Within TASK, an atomically thin sheet of Bi2SSeI2 (space group Pm) (3 layers) (remark: doubtful) is found to have an ionisation energy of 6.15 eV.
The (001) surface of Sc2InN3 (space group P4/nmm) (13.6 Å film) was studied in r2SCAN meta-GGA, where its ionisation energy equals 4.22 eV.